{"formula": "Ge₃Si₂C", "sg": "I-4m2, No. 119", "case": "(100)-oriented surface, slab thickness 5.5 Å, H-passivated", "xc": "DFT-HSE06", "ionisation energy [eV]": 4.54}
{"formula": "K₂NaIrH₆", "sg": "Fm-3m, No. 225", "case": "(110)-oriented surface, 8.5 Å thick layer", "xc": "MVS", "ionisation energy [eV]": 4.60}
{"formula": "Li₂CaI₄", "sg": "C2/m, No. 12", "case": "(110)-oriented surface, 17.3 Å thick layer", "xc": "DFT (LDA)", "ionisation energy [eV]": 6.66}
{"formula": "Mg₂HgZn₂Se₅", "sg": "I-4m2, No. 119", "case": "(100)-oriented surface, 8.3 Å thick layer", "xc": "HSEsol", "ionisation energy [eV]": 6.13}
{"formula": "BaGeP₂", "sg": "I-42d, No. 122", "case": "(110)-oriented surface, 20.3 Å thick layer", "xc": "DFT-PBEsol", "ionisation energy [eV]": 3.71}
{"formula": "Hf₃TiS₅Se₃", "case": "neutral Se vacancy defect (site 3 of 3) in a sheet, supercell size: 36 atoms", "xc": "DFT-HSE06", "remark": "doubtful: a missing or small moment may come from starting with too little spin, or none", "ionisation energy [eV]": 5.13}
{"formula": "SrPtTeO₆", "sg": "P312, No. 149", "case": "(11-20)-oriented surface, 7.9 Å thick layer", "xc": "DFT-PBEsol", "ionisation energy [eV]": 5.85}
{"formula": "CdAlSbSe", "sg": "R3m", "case": "(11-20) surface, 6.5 Å film", "xc": "HSE12s", "ionisation energy [eV]": 5.62}
{"formula": "Ba2Cu2O3", "sg": "C2/m", "case": "(100) surface, 6.5 Å film", "xc": "r²SCAN+D4", "ionisation energy [eV]": 3.43}
{"formula": "InAl₃PAs₃", "sg": "P3m1, No. 156", "case": "(11-20)-oriented surface, 8.1 Å thick layer", "xc": "N12", "ionisation energy [eV]": 5.12}
{"formula": "ScBiS2", "sg": "C2/c", "case": "(010) surface, 5.5 Å film", "xc": "DFT-PBEsol", "ionisation energy [eV]": 4.49}
{"formula": "hexagonal gadolinium(III) oxide", "case": "(0001)-oriented surface, 11.7 Å thick layer", "xc": "DFT-PBEsol", "ionisation energy [eV]": 5.85}